Mo2WTe6 (space group P21/m, monoclinic) / r2SCAN+rVV10 / bulk modulus 40 GPa
Fe20Ge3B6 (space group Fm-3m, cubic) / r²SCAN / bulk modulus 189 GPa